Calculated properties

At the ωB97M-V//r2SCAN+rVV10 with a CCSD(T) cluster correction level, the etch step (*O)3SiF + HF(g) + H2O(g) → (*O)2SiF2 + *OH + H2O(g) (HF breaking the Si-O back bond, with H2O as the proton's relay) on α-quartz SiO2(10-10) with 7.6 vicinal silanols per nm² (1.31 nm² cell) (remark: not checked against measurements; a better way to the gas may need less; the reference surface relaxed to a lower form) shows a ΔE_des of the gaseous product of 0.46 eV.